Calculations on an O atom (bonded to C, and to Ru of the surface; one of 2 alike) of intact adsorbed CoCp(CO)2 on bare RuAl(110) (coverage 1.00 per nm²) with RPBE ΔSCF on r2SCAN+rVV10 geometries (remark: its lab check passed, but had no case like this) yield an O 1s core-level binding energy relative to E_F (calibrated against one experimental peak) of 530.86 eV.
With ωB97M-V//ωB97X-D3(BJ), we obtain for the unimolecular gas-phase decomposition of ZnCl₂(PH₃) to ZnCl₂ + PH₃ (remark: not checked against measurements) a BDE(0 K) of 0.37 eV.
With r²SCAN, we obtain for an O atom (bonded to 1 In, 1 Ga and 2 Zn; 3.24 Å from the defect) at interstitial H (charge -1; as H on metal; nearest metals In at 1.8 Å, Zn at 1.8 Å, In at 2.8 Å, Zn at 2.8 Å and Zn at 3.0 Å) in a-InGaZnO (In:Ga:Zn = 3:1:2) (remark: such values missed their lab check; a learned potential made the glass; usually not the lowest form at this charge; includes a lasting rearrangement of the glass) a NQCC C_Q for ¹⁷O of -2.76 MHz and a quadrupole asymmetry parameter η of 0.63.
Calculations on the H-loss channel forming TiCl₃⁻ in DEA to gaseous TiHCl₃ with CCSD(T)//ωB97X-D3(BJ) (remark: not checked against measurements; some of this molecule's thresholds have a large triples correction) yield a 0 K thermochemical limit for the reaction of 0.30 eV.
Calculations on Mo(C6H6)2 adsorbed on a full inhibitor layer of aniline (bound by aniline + OH* → C6H6N* + H2O; 4.5 per nm²) on a-Al₂O₃ with a surface OH coverage of 7.2 per nm² (supercell area of 1.11 nm²) with transition-state theory on optB88-vdW//r2SCAN+rVV10 (remark: not checked against measurements; a structure isn't fully relaxed; one patch of a glass that a learned potential made; the slab has a lower form; with estimated vibrations) yield a k_B T² d ln k_des/dT for molecular desorption at 250 °C of 0.61 eV, a 150 °C rate constant for desorption as the intact molecule, as log10(k/s⁻¹) of 9.1, a 250 °C rate constant for desorption as the intact molecule, as log10(k/s⁻¹) of 10.6 and a 350 °C rate constant for desorption as the intact molecule, as log10(k/s⁻¹) of 11.5.
With RPBE-D3//r2SCAN+rVV10, we obtain for atomic F adsorbed on Si0.5Ge0.5(100)-(2×1), with one H on each dimer atom (coverage 0.82 per nm²) (remark: not checked against measurements; one random arrangement of the alloy; a bond of the surface opens) an E_ads (negative for stable adsorption) of -3.82 eV and an energy of adsorption from half an isolated F₂ molecule of -2.84 eV.
Calculations on an In atom (bonded to 6 O; 3.67 Å from the defect) at interstitial H (charge -1; as a hydroxyl; nearest metals In at 2.2 Å, In at 2.4 Å, In at 2.5 Å, In at 3.0 Å and In at 3.4 Å) in amorphous In₂O₃ with r²SCAN (remark: such values missed their lab check, which had only other elements; a learned potential made the glass; it may ionize in a larger cell; metals trap two of the electrons, and in HSE06 such forms are almost never as stable as charge +1) yield a ¹¹⁵In NQCC (C_Q) of -187 MHz and a quadrupole asymmetry parameter η of 0.52.
With a collision-limit estimate on PBE0-D3(BJ), we obtain for the gas-phase reaction TaF4(NCO) → TaF4 + NCO (remark: not checked against measurements) a log10 of an upper bound on the high-pressure rate constant in s⁻¹ at 200 °C of -29.4, a log10 of an upper bound on the high-pressure rate constant in s⁻¹ at 300 °C of -21.0 and a log10 of an upper bound on the high-pressure rate constant in s⁻¹ at 400 °C of -15.0.